monoclinic Na4Ti3OsO12 (P21/c) | r²SCAN (remark: without LO-TO splitting) | highest zone-center phonon frequency: 886 cm⁻¹
hexagonal CsMgSb (P63/mmc) | r2SCAN+rVV10 (remark: without LO-TO splitting) | highest zone-center phonon frequency: 267 cm⁻¹